Computed values

Calculations on AlHMe2 adsorbed on TiN(111), with a full layer of NH in the places of the next N (undissociated, 1.08 molecules/nm²) with vdW-DF2 (remark: an idealized termination; at best metastable, as a reacted form is lower in r2SCAN+rVV10) yield a shortest adsorbate–surface Al–N distance of 2.10 Å. Calculations on AlMe2Cl adsorbed on θ-TaN(0001), with a full layer of NH in the places of the next N (undissociated, 1.12 molecules/nm²) with vdW-DF2 (remark: an idealized termination) yield a shortest adsorbate–surface Al–N distance of 2.06 Å.